DFT results

Within GFN1-xTB (tight binding), TaNb3S8 (C2/m) is found to have a DOS near E_F (about ±0.4 eV) of 0.847 states/eV per atom, a shear modulus (VRH average) of 44.04 GPa, a polycrystalline Young's modulus (Hill) of 111.5 GPa and a Poisson's ratio (Voigt–Reuss–Hill average) of 0.267. NbWSi (#62) (fixed HfWSi cell) was studied in DFT (r2SCAN), where its DOS near E_F (about ±0.4 eV) equals 0.617 states/eV per atom. CaAu3Al2 (P6/mmm) was studied in hybrid DFT (HSE06) (remark: doubtful), where its DOS near E_F (about ±0.4 eV) equals 0.342 states/eV per atom. Within HISS, BaCdAu2Ag (#22) is found to have a DOS near E_F (about ±0.4 eV) of 0.352 states/eV per atom. ordered ZrNbSi0.25Ge0.75 (#107) was studied in TM, where its DOS near E_F (about ±0.4 eV) equals 0.501 states/eV per atom. Ta5VPd4 (#65) was studied in rev-vdW-DF2, where its DOS near E_F (about ±0.4 eV) equals 0.781 states/eV per atom. PtCu4 (#87) was studied in WC, where its DOS near E_F (about ±0.4 eV) equals 0.358 states/eV per atom. V2Pd (#12) was studied in DFT (LDA), where its DOS near E_F (about ±0.4 eV) equals 1.062 states/eV per atom. Within HSEsol, CaMgAu2Al (F222) is found to have a DOS near E_F (about ±0.4 eV) of 0.391 states/eV per atom. Sc4P3S (#221) was studied in DFT (r2SCAN), where its DOS near E_F (about ±0.4 eV) equals 0.223 states/eV per atom, its shear modulus (VRH average) equals 73.61 GPa, its polycrystalline Young's modulus (Hill) equals 179.0 GPa, its frequency of the highest optical mode at Γ in the computed cell equals 332.5 cm⁻¹, its mixing energy relative to ScS and ScP in the Fm-3m structure equals -57.02 meV per atom and its Poisson's ratio (Voigt–Reuss–Hill average) equals 0.216. L12 SnPt3 (#221) was studied in TPSS, where its DOS near E_F (about ±0.4 eV) equals 0.340 states/eV per atom. Within DFT (PBEsol), Cd4Cu4As3P (I4mm) is found to have a DOS near E_F (about ±0.4 eV) of 0.271 states/eV per atom.